## intermediate in the aqueous cleavage of the Si-C bond of SiF3-CH3 (a cluster model of a low-k organosilicate) by HF, 2 further explicit waters, etchant at 1 mol/L, associative path; at this point: adduct
ωB97M-V/SMD//B3LYP-D4 results
Wiberg bond order (WBO) of the silicon–carbon bond to the leaving group: 0.79
IAO charge on the central Si atom: 1.96 e
intrinsic atomic orbital (IAO) charge of the departing carbon: -0.95 e

## a free-standing (0001) film of 6 cation layers cut from α (corundum, R-3c) Ga2O3, indexed on a 5.0 × 5.0 × 13.4 Å cell, with 1 H2O taken up on each face per 22 Å² cell
one-shot HSE06 on r²SCAN+rVV10 orbitals and geometries results
remark: not checked against measurements; sensitive to the arrangement of H
ΔIP vs. bare film (bulk VBM reference, mean of both surfaces): 0.76 eV

## O migration along the Ti-terminated Rh(111)/TiN(111) coincidence interface, 16:13 supercell match, relative rotation 13.9°, with the strain (-0.4% and -0.4%) applied to TiN
PBEsol results
remark: the same calculation in r2SCAN missed its lab check; an idealized interface
activation enthalpy of diffusion in the [-101] direction, including any defect formation enthalpy: 1.29 eV
activation enthalpy of diffusion in the [1-21] direction, including any defect formation enthalpy: 1.29 eV
activation energy in the easiest direction minus the bulk value: -0.19 eV
activation energy in the easiest direction minus the bulk value, plus the segregation energy: -3.10 eV

## amorphous carbon-doped silicon oxide (SiCOH) with a methyl/Si molar ratio of one third (represented by Si30C10O55H30), reaction Si-CH3 + HF → Si-F + CH4 of one molecule with one Si-CH3 bond, at one 1.83 Å Si–C linkage selected for a low-energy saddle point, target Si bonded to 3 O and 1 C, leaving C to 3 H and 1 Si, with Si–C–X angles of 109°, 111° and 113°
r²SCAN+rVV10 results
remark: this method missed its lab check on reaction energies; the glass is a bond-switching model
ΔE_rxn (vs. free molecule + empty glass, by-product removed to the gas phase, negative = favourable): -1.49 eV